With PW91, we obtain for MgZn3Cd2O6 (Cm) (+2% biaxial strain in the (100) plane, other dimensions held) an electron band mass of 0.13 mₑ.
Calculations on NiPtAsI (P3m1) with PBE yield a D(E) averaged from about 0.2 eV below to about 0.2 eV above E_F of 0.634 states/eV per atom and a ⟨v_F⟩ of 3.303 10⁵ m/s.